Calculated properties

Mg5ZnGa4(110) surface (P4/mmm) (9.3 Å thick film) was studied in DFT (r2SCAN) (remark: doubtful: the cells may differ in a second way, such as a distortion that only some of them made, so their differences needn't come from the stated change), where its specific surface energy equals 0.68 J/m^2.
Cs3IrH6(110) surface (Fm-3m) (12.7 Å thick film) was studied in r²SCAN+D3(BJ)+SOC, where its specific surface energy equals 0.41 J/m^2.
The (100) surface of Cs2PdTe2 (Immm) (4.1 Å film) was studied in DFT (PBEsol), where its specific surface energy equals 0.46 J/m^2.
Experiment gives V (bcc, Im-3m) a mean surface energy of 2.5 J/m². Within MEAM (force field), the (001) surface of V (Fd-3m) (8.0 Å film) is found to have a specific surface energy of 2.56 J/m^2.
Within hybrid DFT (HSE06), Nb2Co3Cu(110) surface (Ama2) (8.5 Å thick film) (remark: doubtful: it includes the strain energy of another functional's geometry) is found to have a specific surface energy of 2.32 J/m^2.
Within DFT (PBEsol), CaIrO4(010) surface (P21/c) (7.7 Å thick film) (remark: doubtful) is found to have a specific surface energy of 0.77 J/m^2.
Within DFT (r2SCAN), Pt4NiAg(110) surface (P4/mmm) (5.8 Å thick film) (remark: doubtful: it includes the strain energy of another functional's geometry) is found to have a specific surface energy of 2.01 J/m^2.
NaRhS2(11-20) surface (P-3m1) (9.0 Å thick film) was studied in hybrid DFT (HSE06) (remark: doubtful: it includes the strain energy of another functional's geometry), where its specific surface energy equals 1.09 J/m^2.
Within HISS, Y2InP(11-20) surface (R-3m) (7.7 Å thick film) (remark: doubtful: it includes the strain energy of another functional's geometry) is found to have a specific surface energy of 1.21 J/m^2.
The (10-11) surface of Pt2Cu (R-3m) (11.6 Å film) was studied in PET-OMAD-S (machine-learned potential), where its specific surface energy equals 1.65 J/m^2.
Within hybrid DFT (HSE06), Au3In4Sb2(010) surface (Immm) (7.0 Å thick film) (remark: doubtful: it includes the strain energy of another functional's geometry) is found to have a specific surface energy of 0.48 J/m^2.
Within HISS, ZrAgAl(001) surface (Cmcm) (10.8 Å thick film) (remark: doubtful: it includes the strain energy of another functional's geometry) is found to have a specific surface energy of 1.52 J/m^2.